{"formula": "zinc blende ZnS", "case": "interstitial nitrogen diffusion, path: the lowest for long-range travel, charge -1", "xc": "r²SCAN", "remark": "a rival form or path lies close; not checked against measurements", "migration volume (positive if pressure raises the barrier) [Å³]": 1.0, "slope of the migration barrier with tensile biaxial strain in the (001) plane (minimum over orientations) [meV/%]": -78, "slope of the migration barrier with tensile biaxial strain in the (001) plane (maximum over orientations) [meV/%]": 49, "slope of the migration barrier with tensile strain under uniaxial stress along [110] (minimum over orientations) [meV/%]": -51, "slope of the migration barrier with tensile strain under uniaxial stress along [110] (maximum over orientations) [meV/%]": 47}